orthorhombic Au₂BaAs₄ in No. 70; r²SCAN+rVV10; magnetic moment 0.00 μB per atom
hexagonal Pt₂Pd₃La in No. 191, (112̄1)-oriented surface; r²SCAN; surface energy 1.50 J/m²
Mn3CoRu2As3 in Amm2, (111) surface; r²SCAN; surface energy 1.24 J/m²
Hf2ZrN in C2/c; r²SCAN; magnetic moment 0.00 μB per atom
SmAuCd in P-62m; HSE06 (remark: 4f levels left out); calculated band gap 0.00 eV
tetragonal Al₆PdMg in No. 123, (001)-oriented surface; r²SCAN; surface energy 1.00 J/m²
AgC2N3 in P3121, interstitial P; r²SCAN+rVV10, against HSE06's band edges; defect's donor level, below the conduction-band bottom 2.65 eV; defect's acceptor level, above the valence-band top 2.39 eV; defect's deepest level, from the nearer band edge 1.98 eV
Sr2IrO4 in Pbam, neutral O vacancy, O-rich; r²SCAN; formation energy 3.78 eV
AlF3 in Cmcm; r²SCAN; magnetic moment 0.00 μB per atom
monoclinic TiCr₃Li₂O₈ in No. 12; HSE06; formation energy -2.44 eV per atom
orthorhombic AuPrTe₂ in No. 57; HSE06 (remark: 4f levels left out); calculated band gap 1.07 eV
trigonal ordered Mg₀.₅Zn₀.₅Se₀.₅S₀.₅ in No. 156; HSE06; calculated least direct gap 3.09 eV; calculated band gap with spin-orbit coupling 2.96 eV